CH3 loss from Si(CH3)3(OC(CH3)(CHC(CH3)(O)))* to give Si(CH3)2(OC(CH3)(CHC(CH3)(O)))* and CH3* on Ni(111) | harmonic transition-state theory on RPBE//rev-vdW-DF2 (remark: the reactant is unbound in this method, so this means little) | log10 of the forward rate constant in s⁻¹ at 200 °C -3.7 | log10 of the forward rate constant in s⁻¹ at 300 °C -0.9 | log10 of the forward rate constant in s⁻¹ at 400 °C 1.0
amorphous In-Ga-O with In:Ga = 2:1, O atom (bonded to 3 In; 3.11 Å from the defect) at an O vacancy holding one H (charge -1; as H on metal; the missing O was bonded to 1 In and 2 Ga; nearest metals In at 1.7 Å, Ga at 1.9 Å, Ga at 2.4 Å, In at 3.2 Å and Ga at 3.4 Å) | LAK on r2SCAN geometries (remark: such values missed their lab check; a learned potential made the glass; it may ionize in a larger cell; metals trap two of the electrons, and in HSE06 such forms are almost never as stable as charge +1) | ¹⁷O NMR quadrupolar coupling parameter C_Q 4.08 MHz
polar orthorhombic (Pca21) HfO2 with Y on 6.25% of the cation sites and compensating vacancies on 1.56% of the O sites, (111) film at +3% biaxial strain, one quasi-random Hf30Y2O63 cell, lowest unconstrained path found for polarization reversal in 32 formula units | HSE06 on r2SCAN+rVV10 geometries (remark: not checked against measurements) | polarization switching barrier 22.3 meV per formula unit
diamond cubic Si in Fd-3m, Au on Si's site next to Bi on Si's site, net spin 0 μB at charge 0 and 1 μB at charge -1 | DFT-r2SCAN (remark: the spin is unsure) | generalised configuration coordinate offset ΔQ between the 0 and -1 charge states 2.04 amu^½ Å | maximum atomic displacement between charge states 0 and -1 0.08 Å
clean Ir(111), ordered monolayer of the alkyne C12H5F17 (R-C≡CH → RCC* + ½ H2, R = 1H,1H,2H,2H-perfluorodecyl), packing density 3.14 molecules/nm², 2 per supercell | rev-vdW-DF2 (remark: not checked against measurements) | WF of the uncoated surface 5.79 eV
4H-silicon carbide, Ni in an interstitial position (Ni_i), 4H stacking, charge +1, 1 unpaired electron, free carriers not scattering phonons, mean over directions | r2SCAN + T-matrix and Boltzmann transport (remark: this method missed its lab check on dopants that give free carriers; the defect's scattering is probably a little low; leaves out scattering by the defect's spin or reorientation; rough, as it's largely extrapolated to long waves; rough, as its electronic state depends on the k-points) | κph (T = 300 K, n_def = 1 × 10²¹ cm⁻³) 60.4 W/mK
reaction of Hf(CH3O)3I with HI to form Hf(CH3O)2I2 and CH3OH in the gas phase | ωB97X-D3(BJ) | entropy of activation at 298 K and 1 bar (singlet pathway, from separated reactants) -155.6 J/(mol K) | ZPE contribution to ΔH‡ relative to the separated reactants on the singlet surface 2.6 kJ mol⁻¹
clean AlN(10-10) surface, ordered monolayer of the thiol C6H5F9S (R-SH → RS* + H*, R = 1H,1H,2H,2H-perfluorohexyl, H* on a surface anion), packing density 3.24 molecules/nm², 1 per supercell | rev-vdW-DF2 | number of tail bonds in the gauche conformation 0 per cell | number of adsorbate–surface bonds averaged over the molecules 2 per molecule | mean bonding distance between sulfur in the molecule and aluminum in the surface 2.46 Å